First-principles data

formula	case	functional	remark	adsorption energy before reaction (negative if bound) [eV]	reaction energy (from the separated reactants to the product, at the best site found) [eV]
bare siloxane-terminated α-quartz SiO2(0001)	reaction N2H4 → NHNH2* + H* (dissociative adsorption), 1.44 nm² supercell	rev-vdW-DF2//r2SCAN+rVV10	not checked against measurements	-0.37	-0.30